First-principles data

According to DFT-r2SCAN, Rh5Pd3P4 (P-43m) has an incompressibility of 217 GPa. According to DFT-r2SCAN, CsRbCo2O6 (Pmc21) has an atomic volume of 17.8 Å³ per atom. According to DFT-r2SCAN, ScHf2Fe6 (I41/amd) has a calculated density of 9.39 g/cc, an energy relative to competing phases of -1 meV per atom, a cohesive energy (E_coh) of 5.21 eV atom⁻¹ and a Fermi-level density of states of 0.44 per eV per atom. At the DFT-PBE level, HfCu (P4/nmm) (no spin) shows a theoretical band gap Eg of 0.00 eV. At the DFT-PBE level, Pd3Ga (I4/mcm) shows an atomic volume of 15.2 Å³ per atom. At the DFT-r2SCAN level, NaAu3 (P3m1) shows a magnetic moment per atom of 0.00 μ_B/atom. At the r²SCAN+rVV10 level, KCrO2 (Cmcm) shows an E_f of -1.85 eV atom⁻¹. At the DFT-r2SCAN level, YSc2B6 (P6/mmm) shows an incompressibility of 185 GPa. According to DFT-r2SCAN, Ca9Si3Sb2 (I-4m2) has an atomic volume of 33.9 Å³ per atom. At the r²SCAN+U level, MgV2F6 (P21) shows a calculated density of 3.72 g/cc and an energy relative to competing phases of 43 meV per atom. According to DFT-PBE, Li5La2Ni2N4 (I4/mmm) has an E_f of -0.66 eV atom⁻¹. According to DFT-PBE, LaLu(BO3)2 (P21/m) has an E_f of -3.02 eV atom⁻¹. According to r²SCAN+rVV10, CsTlFe2Se4 (Cm) has a maximum local magnetic moment of 3.28 μ_B and a saturation magnetization of 0.00 T. According to DFT-r2SCAN, Li3ScCuGa3 (R3m) has an E_f of -0.41 eV atom⁻¹. At the DFT-HSE06 level, SbAsTe3 (P31) shows a theoretical Eg (direct) of 0.80 eV. According to r²SCAN+U, BeNi2F9 (P1) has a calculated density of 3.90 g/cc. According to r²SCAN+rVV10, ordered Hg0.5Cd0.5Te (Pmn21) has an E_f of -0.31 eV atom⁻¹. At the DFT-r2SCAN level, Ta2V3B4P3 (P-6m2) shows an atomic volume of 11.2 Å³ per atom. According to DFT-r2SCAN, CrZnSbTe (P3m1) has an E_f of -0.17 eV atom⁻¹. At the DFT-r2SCAN level, Sc3Ru2Ag3Zn4 (P4/mmm) shows a calculated density of 7.84 g/cc, an energy relative to competing phases of 11 meV per atom, a cohesive energy (E_coh) of 3.58 eV atom⁻¹ and a Fermi-level density of states of 0.32 per eV per atom. According to a test of r²SCAN+U+rVV10's magnetic order (no splitting calculated), LiVI3 (R3c) has a mean AM spin splitting at the HSE06 level of 0.000 eV. According to DFT-r2SCAN, Y2Co3Ge5 (Ibam) has a magnetic moment per atom of 0.09 μ_B/atom. At the DFT-r2SCAN level, BeCO3 (Pma2) shows a magnetic moment per atom of 0.00 μ_B/atom. According to evGW0, KPtTlH6 (F-43m) has a theoretical band gap Eg of 4.42 eV.